Relaxed structures from a DFT study of the gas-phase protolysis W(CH3O)Cl4 + CH3OH → W(CH3O)2Cl3 + HCl

They can include metastable forms and fragments. Learned potentials proposed many of the starting structures.

The reactants' complex (2 C, 4 Cl, 7 H, 2 O and 1 W atoms, doublet), relaxed in ωB97X-D3(BJ):
16
pbc="F F F"
W 0.124 -0.251 0.555
C 1.52 -2.853 -0.334
H 1.066 -3.829 -0.118
H 2.581 -2.848 -0.044
H 1.408 -2.593 -1.398
O 0.847 -1.869 0.429
Cl -2.133 -0.745 0.473
Cl 2.127 0.975 0.671
Cl 0.163 -0.051 -1.788
Cl -0.052 -0.064 2.849
C -1.627 2.386 -0.392
H -1.361 2.256 -1.451
H -2.544 1.834 -0.165
H -1.746 3.448 -0.136
O -0.589 1.832 0.445
H 0.217 2.372 0.404
